Crystal & System & Functional & Remark & Result \\
\hline
Si(100)-(2×1), with one OH and one H on each dimer, and every OH on the same side of the row & Si atom (in a molecule with no bond to the surface; bonded to N and 3 C; one of 2 alike) of intact adsorbed SiMe3(NHSiMe3), coverage 0.85 per nm² & r2SCAN ΔSCF on r2SCAN+rVV10 geometries & its lab check passed, but had no case like this; the surface is metastable, as it has a lower form & Si 2p3/2 binding energy (referenced to the vacuum level of the adsorbate-free surface, calibrated to one measured line) 105.09 eV; XPS chemical shift of Si 2p3/2 from the substrate component 1.51 eV; initial-state contribution to the Si 2p3/2 core-level shift relative to the substrate peak -0.39 eV; final-state term of ΔEB(Si 2p3/2) relative to the substrate peak 1.90 eV \\
bare β-Si3N4(0001) & surface Si atom (bonded to 3 N, and to N of the adsorbate; 0.2 Å below the adsorbate-free surface's top heavy atom; one of 3 alike) beside intact adsorbed Zr(NEtMe)4, coverage 0.67 per nm² & HSE06 ΔSCF on r2SCAN+rVV10 geometries & its lab check passed, but had no case like this; the surface is metastable, as it has a lower form; partly dissociated, with a bond stretched by over 18% & Si 2p3/2 binding energy (referenced to the vacuum level of the adsorbate-free surface, calibrated to one measured line) 107.11 eV; XPS chemical shift of Si 2p3/2 from the substrate component 0.29 eV \\